{"compound": "AgHgLiSiTe4", "space_group": "Pc", "method": "r2SCAN", "remark": "doubtful: it includes the strain energy of another functional's geometry", "formation energy [eV per atom]": -0.3}
{"compound": "BaCaTe2", "space_group": "P4/mmm", "method": "r2SCAN", "formation energy [eV per atom]": -1.9}
{"compound": "Hg2Mg3Se2Te3", "space_group": "Imm2", "method": "vdW-DF-C09", "formation energy [eV per atom]": -0.6}
{"compound": "GeBiSbTe4", "space_group": "P21/m", "method": "r2SCAN+rVV10", "formation energy [eV per atom]": -0.1}
{"compound": "Ge4PbSe3Te2", "space_group": "I4mm", "method": "LDA", "formation energy [eV per atom]": -0.2}
{"compound": "Fe2Mn3Pd", "space_group": "P3m1", "method": "PBEsol", "remark": "not the ground state; doubtful", "formation energy [eV per atom]": 0.1}
{"compound": "Hg2PbSTe2", "space_group": "P3m1", "method": "SG4", "formation energy [eV per atom]": -0.2}
{"compound": "Ag2ZnSnS4", "space_group": "P2", "method": "PBEsol", "formation energy [eV per atom]": -0.3}
{"compound": "CrCuTe2", "space_group": "Cm", "method": "LAK", "remark": "not the ground state; doubtful: it includes the strain energy of another functional's geometry", "formation energy [eV per atom]": -0.2}
{"compound": "Cu2CdGeTe4", "space_group": "I-4", "method": "MACE-MPA-0+D3(BJ) (machine-learned potential)", "formation energy [eV per atom]": -0.1}
{"compound": "Nb2MoO8", "space_group": "C2/m", "method": "WC", "remark": "doubtful: it includes the strain energy of another functional's geometry", "formation energy [eV per atom]": -2.4}
{"compound": "Au4Ge", "space_group": "I4/m", "method": "HSE06", "formation energy [eV per atom]": 0.1}
{"compound": "WPt4Ir3", "space_group": "I4/mmm", "method": "PET-OMat-S (machine-learned potential)", "formation energy [eV per atom]": -0.1}
{"compound": "Ba2IrO6Zn", "space_group": "Fm-3m", "method": "LDA", "remark": "doubtful: it includes the strain energy of another functional's geometry", "formation energy [eV per atom]": -2.3}
{"compound": "Al3As4In2Sb", "space_group": "Imm2", "method": "PET-OMat-S (machine-learned potential)", "formation energy [eV per atom]": -0.3}
{"compound": "Fe2NiPdSn4Ta4", "space_group": "I-4", "method": "r2SCAN", "formation energy [eV per atom]": -0.1}
{"compound": "In6MoO12", "space_group": "R-3", "method": "r2SCAN+D3(BJ)", "formation energy [eV per atom]": -1.9}
{"compound": "IrIn4", "space_group": "Im-3m", "method": "MS-B86bl", "formation energy [eV per atom]": 0.0}
{"compound": "CuGe2S3", "space_group": "P-3m1", "method": "LAK", "formation energy [eV per atom]": -0.1}
{"compound": "AlGaIn2P4", "space_group": "R3m", "method": "LDA", "remark": "doubtful: it includes the strain energy of another functional's geometry", "formation energy [eV per atom]": -0.3}
{"compound": "Föppl-structure lithium peroxide", "system": "initially P63/mmc", "method": "TM", "formation energy [eV per atom]": -1.5, "measured": "formation enthalpy = -151.9 kcal/mol for Li2O2 (298 K)"}
{"compound": "Au8Pd3", "space_group": "C2/m", "method": "MS-PBEl", "remark": "doubtful: it includes the strain energy of another functional's geometry", "formation energy [eV per atom]": -0.1}
{"compound": "Co2GaNi", "space_group": "P4/mmm", "method": "PBEsol", "formation energy [eV per atom]": -0.1}
{"compound": "Al6NbTa", "space_group": "Amm2", "method": "vdW-DF3-opt2", "remark": "doubtful: it includes the strain energy of another functional's geometry", "formation energy [eV per atom]": -0.4}